Task: estimate the DFT-r2SCAN result for C14 MgIr2.
Answer: ρλ product along the least favorable axis 11.5 ×10⁻¹⁶ Ω m²

Task: estimate the r²SCAN+U result for MnTi(PO4)2 (space group R3).
Answer: heat of formation -2.69 eV atom⁻¹

Q: What does DFT-r2SCAN give for Y6PdSi2 (space group P-62m)?
A: The L* is 71, the a* value is 0.00, the b* coordinate in CIELAB colour space is -3 and the C*_ab is 3.

Q: What does r²SCAN shifted to the HSE06 gap give for BaInGaF6 (space group P3m1)?
A: The zero-frequency electronic refractive index is 1.72, the ion-clamped dielectric constant is 2.95, the real refractive index (589 nm) is 1.75, the birefringence in the long-wavelength limit is 0.029, the refractive-index anisotropy at 589 nm is 0.033 and the Abbe number is 28.